{"compound": "Ru", "space_group": "Fm-3m", "system": "C interstitial at the (111) ISF", "method": "RPBE on rescaled r²SCAN geometries (VASP)", "remark": "not checked against measurements", "E_seg at the most favorable fault site, negative for attraction to the fault [eV]": 0.926, "E_seg at the most stable site near the fault, negative for binding [eV]": 0.091}
{"compound": "Cu", "space_group": "Fm-3m", "system": "W_Cu at the (111) CTB", "method": "RPBE on r²SCAN geometries", "remark": "not checked against measurements", "segregation energy at the site closest to the fault plane (negative = bound) [eV]": 0.071, "E_seg at the most stable site near the fault, negative for binding [eV]": -0.005}